According to GGA-PBE, a sheet of HfSn3Se6S2 has an electron affinity (EA) of 5.68 eV.
According to PBE+D3(BJ), NaCl-type MgTe (starting from the P3121 structure) has a volumetric mass density of 4.963 g cm⁻³, a mean nearest-neighbour (NN) spacing of 2.940 Å, a lattice constant a of 5.880 Å and a minimum distance from Mg to any other atom of 2.940 Å. As measured, MgTe (phase not stated) has a density of 3.86 g/cm³.
According to GGA-PBE, ordered Ga0.5Al0.5N (space group P3m1) (+3% biaxial strain parallel to (0001), zero out-of-plane strain) has a mean nearest-neighbour (NN) spacing of 1.957 Å, a shortest Al–X distance (X in the first shell) of 1.925 Å and a maximum first-shell bond length around aluminum of 1.970 Å.
At the GGA-PBEsol level, rhombohedral KNbO3 (under uniaxial strain of +1% in the [11-20] direction) shows an energy difference ΔE with respect to the unstrained lattice of 0.479 meV/atom and a σ (uniaxial, tension positive) of 1.445 GPa.
At the PBE+D3(BJ) level, WMoS2Se2 (space group P-6m2) (-4.5% biaxial strain in the (0001) plane, other dimensions held) shows a wavenumber of the lowest-lying optical phonon at the Brillouin zone centre (negative if imaginary) of 36.94 cm^-1, a relative permittivity ε_r (electronic contribution, averaged over directions) of 13.95 and a static refractive index n(0) averaged over directions of 3.735.
At the GGA-PBE level, AgAu2Sn (space group F-43m) shows a cell volume per atom of 19.7 A^3/atom.
At the PW91 level, WNb2Mo3Co7 (space group R3m) shows a density of states within about 0.4 eV of the Fermi energy of 1.161 states/eV per atom, a DOS spin polarization near E_F of -7.51 % and a largest on-site spin moment of 1.085 μ_B.
At the r²SCAN level, In4NAs2Sb (space group Pmm2) shows a lattice constant a of 4.204 Å, a unit-cell edge length b of 4.226 Å, a lattice constant c of 11.76 Å, a volumetric mass density of 5.922 g cm⁻³ and a mean nearest-neighbour (NN) spacing of 2.523 Å.